AlAuTa (No. 107)
functional: DFT-HSE06
remark: doubtful: it includes the strain energy of another functional's geometry
enthalpy of formation: -0.3 eV per atom

SnZn8Ge3O16 (No. 8)
functional: MACE-MPA-0 (machine-learned potential)
enthalpy of formation: -1.6 eV per atom